Simulation summary

Crystal & Symmetry & System & Functional & Result \\
\hline
(100)-oriented Au$_{6}$Ag$_{2}$Zn$_{3}$ surface & C2/m & 9.2 Å film & r²SCAN+D4+SOC & computed band gap 0.00 eV \\
Sc$_{5}$SiSe$_{2}$S$_{2}$ & C2/m & - & HSE12s & density of electronic states g(E) within roughly 0.4 eV on either side of the Fermi level 0.361 states/eV per atom; mixing enthalpy with respect to I4/m Sc$_{5}$SiSe$_{4}$ and I4/m Sc$_{5}$SiS$_{4}$ 10.55 meV per atom \\